DFT results

compound  case  functional  remark  longitudinal sound speed along c at open circuit [km/s]
wurtzite AlN with La on 8.33% of the cation sites  (0001) film at 0% biaxial strain, one quasi-random Al44La4N48 cell  r²SCAN  not checked against measurements  9.77
wurtzite-type GaN containing Hf at 12.5% of cation sites and charge-balancing cation vacancies at 4.17% of cation sites  fully relaxed Ga$_{40}$Hf$_{6}$N$_{48}$ supercell, one special quasi-random structure  HSE  not checked against measurements  6.77